DFT results

Nb4Se7S (P3m1) | rVV10 | electronic density of states near the Fermi level (within about 0.4 eV) 0.580 states/eV per atom | isotropic shear modulus μ (Hill approximation) 26.65 GPa | polycrystalline Young's modulus (Hill) 66.21 GPa | highest Γ-point phonon frequency of the simulation cell 320.2 cm^-1 | mixing enthalpy with respect to P-3m1 NbSe2 and P-3m1 NbS2 0.540 meV per atom | polycrystalline Poisson's ratio ν (Hill average) 0.242
ZrTi (P-6m2), 3 + 3 superlattice | WC | electronic density of states near the Fermi level (within about 0.4 eV) 1.316 states/eV per atom
Hf2TiN2 (#12) | DFT-r2SCAN | electronic density of states near the Fermi level (within about 0.4 eV) 0.453 states/eV per atom | highest Γ-point phonon frequency of the simulation cell 541.5 cm^-1
CoAl (#166) | DFT-HSE06 | electronic density of states near the Fermi level (within about 0.4 eV) 0.255 states/eV per atom
MoTi5N6 (#123), lattice parameters set to ZrTi5N6 values | r²SCAN+SOC | electronic density of states near the Fermi level (within about 0.4 eV) 0.502 states/eV per atom
Y2Ag4GaSi3 (#38) | DFT-r2SCAN | electronic density of states near the Fermi level (within about 0.4 eV) 0.253 states/eV per atom | highest Γ-point phonon frequency of the simulation cell 468.4 cm^-1 | mixing enthalpy with respect to I4/mmm YAg2Si2 and I4/mmm YAg2Ga2 -9.103 meV per atom
Y4AlGaSi4 (#12) | r²SCAN+D3(BJ) | electronic density of states near the Fermi level (within about 0.4 eV) 0.437 states/eV per atom | mixing enthalpy with respect to Immm Y2AlSi2 and Immm Y2GaSi2 1.785 meV per atom
CoPtCu10 (#12), under 1.5 GPa | WC | electronic density of states near the Fermi level (within about 0.4 eV) 0.548 states/eV per atom | spin polarization near EF -42.92 % | highest spin moment of any atom 1.333 μB
Ti5Mn3Ge4 (#12) | mBEEF (remark: doubtful) | electronic density of states near the Fermi level (within about 0.4 eV) 0.627 states/eV per atom | spin polarization near EF 4.19 % | highest spin moment of any atom 2.637 μB
MgLaCuZn (#44) | r²SCAN+SOC | electronic density of states near the Fermi level (within about 0.4 eV) 0.523 states/eV per atom
NiCuAg3 (Cm) | DFT-PBEsol | electronic density of states near the Fermi level (within about 0.4 eV) 0.572 states/eV per atom | isotropic shear modulus μ (Hill approximation) 35.08 GPa | polycrystalline Young's modulus (Hill) 97.29 GPa | highest Γ-point phonon frequency of the simulation cell 205.3 cm^-1 | mixing enthalpy with respect to I4/m NiCu4 and I4/m NiAg4 54.11 meV per atom | polycrystalline Poisson's ratio ν (Hill average) 0.387
Ba4Zn3Bi3 (Cm) | optB86b-vdW | electronic density of states near the Fermi level (within about 0.4 eV) 0.577 states/eV per atom
SrAu2Zn2 (#69) | AM05 | electronic density of states near the Fermi level (within about 0.4 eV) 0.420 states/eV per atom
Au3Sn6BiSb2 (#12), uniaxial [001] strain of +1.5% | DFT-HSE06 | electronic density of states near the Fermi level (within about 0.4 eV) 0.401 states/eV per atom | strain energy 0.703 meV per atom | σ (uniaxial, tension positive) 0.398 GPa
Al3BP3Sb (#25), lattice parameters set to Al3BP3As values | DFT (LDA) | electronic density of states near the Fermi level (within about 0.4 eV) 0.097 states/eV per atom
TiCo3 (#166) | optB88-vdW | electronic density of states near the Fermi level (within about 0.4 eV) 1.299 states/eV per atom | spin polarization near EF -44.59 % | highest spin moment of any atom 0.977 μB
Pd2InF8 (#12) | rVV10 | electronic density of states near the Fermi level (within about 0.4 eV) 0.262 states/eV per atom
CuRhPt4Al6 (#139) | rev-vdW-DF2 | electronic density of states near the Fermi level (within about 0.4 eV) 0.326 states/eV per atom
Zr5TiSn2 (I4/mmm) | DFT-r2SCAN | electronic density of states near the Fermi level (within about 0.4 eV) 1.175 states/eV per atom | highest Γ-point phonon frequency of the simulation cell 206.4 cm^-1 | mixing enthalpy with respect to Pm-3m Ti3Sn and Pm-3m Zr3Sn 19.65 meV per atom
AsP3 (#164) | HSE06+D3(BJ) (remark: doubtful: it relaxed to a cell whose proportions differ from the given one's by over 8%) | electronic density of states near the Fermi level (within about 0.4 eV) 0.136 states/eV per atom | highest Γ-point phonon frequency of the simulation cell 506.2 cm^-1 | enthalpy of mixing ΔH_mix with respect to pure P-3m1 phosphorus and P-3m1 arsenic 16.63 meV per atom
TaNb5Cd3Ag (Amm2) | DFT (LDA) | electronic density of states near the Fermi level (within about 0.4 eV) 0.664 states/eV per atom
YAgZn (#187) | optB86b-vdW | electronic density of states near the Fermi level (within about 0.4 eV) 0.748 states/eV per atom
Nb10ReNi (#139) | DFT-r2SCAN | electronic density of states near the Fermi level (within about 0.4 eV) 0.934 states/eV per atom
NbPd3 (#69) | DFT-HSE06 | electronic density of states near the Fermi level (within about 0.4 eV) 0.351 states/eV per atom